DFT results

[r2SCAN+D3] (NF4)(HF2) [I-4m2]: heat of formation = -0.68 eV per atom
[r2SCAN+rVV10] Si2N2IBr [Pc, #7]: heat of formation = -1.01 eV per atom
[GGA-PBE] Ti3W2NiSi3 [Amm2]: heat of formation = -0.64 eV per atom
[r²SCAN] La3AlO [Pm-3m]: heat of formation = -1.46 eV per atom
[r2SCAN+rVV10] Li3GeS3 [R-3, #148]: heat of formation = -1.10 eV per atom
[r²SCAN] Sc4B3C [R-3m, #166]: heat of formation = -0.69 eV per atom
[r²SCAN] ThCrB4 [Pbam, #55]: heat of formation = -0.57 eV per atom
[vdW-DF3-opt2] SrF [P4/nmm, #129]: heat of formation = -3.03 eV per atom